H_i near the SiO2/Al0.25Ga0.75N interface, both polar faces of Al0.25Ga0.75N (z = 3.6 Å into the a-SiO2 from interface 2, Al0.25Ga0.75N N face (000-1) against amorphous SiO2, coordination 1 O (q = +1) and 1 Ga (q = -1)) was studied in r²SCAN (remark: one site in one model; shallow levels aren't counted; includes a wider rearrangement of the stack), where its stable charge state at the VBM of Al0.25Ga0.75N equals 1 e and its favored charge state under n-type-limit conditions, EF = EC of Al0.25Ga0.75N equals -1 e.

Within HISS, an N vacancy near the interface of Si3N4 on polar Al0.25Ga0.75N surfaces (distance into Al0.25Ga0.75N from interface 1 of 3.9 Å, interface 1 being the metal-polar (0001) face of Al0.25Ga0.75N against Si3N4, neighbours 4 Ga) (remark: one site in one model; shallow levels aren't counted) is found to have a stable charge state at the VBM of Al0.25Ga0.75N of 3 e and a favored charge state under n-type-limit conditions, EF = EC of Al0.25Ga0.75N of -1 e.

Mg-on-Ga substitution close to the Al2O3/Al0.25Ga0.75N(0001) heterointerface (Ga-face Al0.25Ga0.75N(0001)/Al2O3, interface no. 1, 3.5 Å on the Al0.25Ga0.75N side) was studied in r²SCAN (remark: one site in one model; shallow levels aren't counted), where its stable charge state at the VBM of Al0.25Ga0.75N equals 0.00 e and its favored charge state under n-type-limit conditions, EF = EC of Al0.25Ga0.75N equals -1 e.